DFT results

A surface Cu atom (bonded to 11 Cu, and to Co of the adsorbate; 1.2 Å below the adsorbate-free surface's top heavy atom) beside the adsorbed product of the step CoCp(CO)2 → Co(C5H5)(CO)* + CO* on pristine Cu(110) (adsorbed at a surface density of 0.93 × 10¹⁴ per cm²) was studied in r²SCAN ΔSCF on r²SCAN+rVV10 geometries (remark: its lab check passed, but had no case like this; the product may have lower forms), where its Cu 2p3/2 binding energy (referenced to the Fermi level, calibrated to one measured line) equals 932.69 eV, its Cu 2p3/2 binding energy shift relative to the substrate peak equals -0.11 eV, its Cu 2p3/2 core-level shift excluding final-state screening, relative to the same line of the substrate equals -0.18 eV and its Cu 2p3/2 XPS shift due to final-state effects, measured from the substrate's own peak equals 0.07 eV.